Calculated properties

Interstitial B paired with interstitial N in Mo (No. 229) (108-site cell, pair separation 2.86 Å, 2 common host neighbours, B with 6 and N with 6 Mo neighbours) was studied in DFT (r2SCAN), where its relaxation volume difference ΔΩ_rel (pair minus sum of isolated defects) equals -0.8 Å3, its maximum displacement d_max of the host atoms equals 0.45 Å, its q_Bader(B) equals -0.98 e, its minimum B-Mo distance equals 2.00 Å, its q_Bader(N) equals -1.49 e and its minimum N-Mo distance equals 1.96 Å.